DFT results

SiO2(101) (α-cristobalite, 4.9 single silanols/nm²), band of the O-C stretch of CH3 bonded to O (mixed with the Hf-O stretch of O bonded to C and Hf; the highest in wavenumber of 3 such; one mode per cell) at the reacting site before the step O-Hf(OMe)3* → O-HfH(OMe)2* + H2C=O (earlier: Hf(OMe)4 monomer binds at O-H and loses OMe as MeOH), A_cell = 1.6 nm² by PBEsol (remark: not checked against measurements) -> absolute IR intensity A per cell (E-field perpendicular to the surface) 170 km/mol